DFT results

| crystal | case | functional | remark | dopant E_seg vs. mid-film position (favorable if negative) [eV per N] |
|---|---|---|---|---|
| slab model of the monoclinic HfO2 (001) surface (P21/c, free-standing, 6 cation layers) | 2×1 cell, bare, doped with 2 N for O and 1 O vacancy per 53 Å² cell, dopants in the second cation layer | LDA on r2SCAN+rVV10 geometries | the same calculation in r2SCAN+rVV10 missed its lab check | -0.036 |
| a free-standing (-111) film of 6 cation layers cut from monoclinic (P21/c) ZrO2 | bare, doped with 2 N for O and 1 O vacancy per 44 Å² cell, dopants in the second cation layer | one-shot HSE06 on r2SCAN+rVV10 orbitals and geometries | the same calculation in r2SCAN+rVV10 missed its lab check | -0.132 |
| free-standing (001) slab of polar orthorhombic (Pca21) Hf0.5Zr0.5O2 with 6 cation layers | polar axis c, Hf and Zr in alternate planes, 1×2 cell, with 2 × (OH⁻ added on the positive face and H⁺ added on the negative face), doped with 2 N for O and 1 O vacancy per 53 Å² cell, dopants in the outermost cation layer at the polarization's positive face | r2SCAN+rVV10 | this method missed its lab check; includes a lasting rearrangement of the host; includes the doped film's leaving its phase with the dopants in the middle | -0.468 |